DFT results

Q: What does r2SCAN give for a BaSrNCl(11-20) slab in R3m, #160 (3.9 Å thick layer)?
A: The specific surface energy is 0.43 J m-2.

Q: What does PBEsol+D3 give for a Hg3SeTe2(100) slab in I-4m2, #119 (4.5 Å thick layer)?
A: The electron affinity χ is 3.83 eV.